Q: What does GGA-PBE give for Zr2Co12AlSn11 [P-6m2]?
A: The total magnetic moment per atom is 0.00 μB/atom.

Task: estimate the GGA-PBEsol result for ThFe2 [Fd-3m] (with the lattice vectors of ThOs2).
Answer: average DOS within approximately ±0.2 eV of the Fermi level 1.219 states/eV per atom, spin polarisation in the vicinity of the Fermi level -53.85 %, polycrystalline shear modulus in the Voigt-Reuss-Hill approximation 23.76 GPa, aggregate Young's modulus Y (VRH) 63.35 GPa, single-crystal elastic constant C11 92.20 GPa and single-crystal elastic constant C12 48.96 GPa

Task: estimate the GGA-PBEsol result for RbKAs2F12 [P-1] (+1.6% biaxial strain in the (001) plane).
Answer: maximum distance from As to its first-shell neighbors 1.757 Å and lattice strain Δd/d0 of the (001) planes -1.111 %

Q: What does GGA-PBEsol give for Al3BiAsSb [P3m1] (remark: without LO-TO splitting)?
A: The top zone-centre optical mode is 347 cm^-1.